DFT results

formula & theory & remark & thermochemical threshold energy at 0 K [eV] \\
\hline
gas-phase dissociative electron attachment e⁻ + AlMe(NMe2) → Al(NMe2) + CH3⁻ & ωB97M-V//ωB97X-D3(BJ) & not checked against measurements & 1.48 \\